Calculated properties

When the (0001) surface of CoNi3Cu2 (space group P-3m1) (18.2 Å film) is calculated with GGA-PBEsol, the electron work function is 5.3 eV.
We ran GGA-PBEsol on ordered Zr<sub>0.5</sub>Ti<sub>1.5</sub>VC<sub>3</sub> (space group C2/m, monoclinic) and found that its ΔH<sub>f</sub> is -0.7 eV atom⁻¹.
We ran PET-MAD-S 1.6 (machine-learned potential) on the La<sub>3</sub>PAs<sub>2</sub> (001) surface (space group Immm, orthorhombic) (12.9-Å-thick slab) and found that its surface energy is 1.2 J/m2.
When substitutional S on the Se site (4-fold site) in NaSe<sub>2</sub> (space group I-42d, tetragonal) (1 of 32 replaced) is calculated with GGA-PBEsol, the energy of substitution is -0.1 eV.
We ran LDA on the (11-20) surface of Ni2CuIn2 (space group P3m1) (4.2 Å film) and found that its electron work function is 4.6 eV.
We ran DSH on corundum-type In<sub>2</sub>O<sub>3</sub> and found that its calculated widest gap in the density of states around E<sub>F</sub> is 3.720 eV and its calculated E<sub>LUMO</sub> − E<sub>HOMO</sub> is 3.720 eV. Experiment gives In2O3 (R-3c) an optical gap of 3.7 eV (corundum (α)).
When the (100) surface of Ti3Au4Al (space group I4/mmm) (8.8 Å film) is calculated with r²SCAN, the near-Fermi-level density of states (DOS, window half-width ≈ 0.2 eV) is 0.732 states/eV per atom, the spin polarisation near the Fermi level is 24.27 % and the max. atomic spin moment m<sub>s</sub> is 1.138 μ_B.
When a neutral Co antisite on the Mn site in Ga<sub>3</sub>Co<sub>2</sub>Mn (space group P4/mmm, tetragonal) (simulation box of 24 atoms) is calculated with r²SCAN (remark: doubtful), the average outward breathing displacement of the defect's nearest neighbours is -0.006 Å and the greatest distance moved by any host atom is 0.024 Å.
When substitutional Te on the S site (next to 3 Zr) in a sheet of ordered Hf<sub>0.25</sub>Zr<sub>0.75</sub>S<sub>2</sub> (1 of 24 replaced) is calculated with N12, the EA is 5.1 eV.
When the (010) surface of Pb2HgO2Cl2 (space group C2/m) (5.8 Å film) is calculated with SevenNet-l3i5 (machine-learned potential), the surface energy is 0.3 J/m2.
We ran GGA-PBEsol on Cs2NiCl5 (space group I4mm) (remark: without LO-TO splitting) and found that its highest optical phonon frequency at Γ is 358 cm^-1.
When the AlIn<sub>3</sub>N<sub>3</sub>P (11-20) surface (space group P3m1, trigonal) (8.9-Å-thick slab) is calculated with HSE (remark: doubtful: it includes the strain energy of another functional's geometry), the surface energy is 0.5 J/m2.